First-principles data

marokite (CaMn2O4) | r²SCAN+U | net magnetic moment μ 0.0 Bohr magnetons per atom
Zr8Sn4CN3 in P-3m1, (10-12) surface | r2SCAN meta-GGA (remark: perhaps lowered by a distortion) | surface energy σ 1.5 J/m^2